β-Si3N4 (0001) surface without adsorbates, Cl atom (bonded to Si, and to Si of the surface; Cl-Si 2.22 Å, Cl-surface Si 2.25 Å; one of 2 alike) of intact adsorbed SiHCl3, surface coverage 0.67 nm⁻²
functional: r2SCAN+rVV10
remark: the surface is metastable, as it has a lower form; at best metastable, as a reacted form is lower
height relative to the topmost heavy atom of the surface before adsorption: 1.5 Å

adsorbate-free Pt (111) facet, O atom (in C12H9Co2O6; bonded to C; O-C 1.14 Å; one of 2 alike) of reacted dicobalt hexacarbonyl tert-butylacetylene (split into C12H9Co2O6 (on Pt) and H (on Pt)), surface coverage 0.94 nm⁻²
functional: r2SCAN+rVV10
remark: other products may be lower
height relative to the topmost heavy atom of the surface before adsorption: 5.0 Å

clean GaN(10-10) surface, C atom (in C5HF6O2; bonded to 3 F and C; C-F 1.31 to 1.47 Å, C-C 1.50 Å) of reacted hexafluoroacetylacetone (enol) (split into C5HF6O2 (on Ga and N) and H (on N)), surface coverage 1.01 nm⁻²
functional: r2SCAN+rVV10
remark: other products may be lower
height relative to the topmost heavy atom of the surface before adsorption: 3.0 Å

hydroxyl-terminated wurtzite ZnO(0001) with bridging OH at a surface density of 5.6 nm⁻², Cl atom (in Cl4Ta; bonded to Ta; Cl-Ta 2.33 Å; one of 2 alike) of reacted TaCl5 (split into Cl4Ta (on O and Zn) and Cl (on Zn)), surface coverage 0.92 nm⁻²
functional: r2SCAN+rVV10
remark: the slab has an unscreened polarization field; other products may be lower
height relative to the topmost heavy atom of the surface before adsorption: 3.5 Å

clean (-111) face of HfO2 in the monoclinic phase, F atom (bonded to Cl, and to Hf of the surface; F-Cl 1.85 Å, F-surface Hf 2.29 Å) of intact adsorbed ClF3, surface coverage 0.76 nm⁻²
functional: r2SCAN+rVV10
remark: at best metastable, as a reacted form is lower
height relative to the topmost heavy atom of the surface before adsorption: 1.2 Å

bare AlN(10-10), Cl atom (in Cl3Ti; bonded to Ti, and to Al of the surface; Cl-Ti 2.49 Å, Cl-surface Al 2.27 Å) of the adsorbed product of the step TiCl4 → TiCl3* + Cl*, coverage 1.08 per nm²
functional: r2SCAN+rVV10
remark: the product may have lower forms
height relative to the topmost heavy atom of the surface before adsorption: 2.0 Å

adsorbate-free Cu (111) facet, O atom (bonded to C; O-C 1.14 Å; one of 2 alike) of intact adsorbed Co2(CO)8, surface coverage 1.14 nm⁻²
functional: r2SCAN+rVV10
remark: at best metastable, as a reacted form is lower
height relative to the topmost heavy atom of the surface before adsorption: 5.1 Å

adsorbate-free Ru (0001) facet, F atom (bonded to Ti, and to Ru of the surface; F-Ti 1.93 Å, F-surface Ru 2.19 Å; one of 2 alike) of intact adsorbed TiF4, surface coverage 0.99 nm⁻²
functional: r2SCAN+rVV10
height relative to the topmost heavy atom of the surface before adsorption: 2.2 Å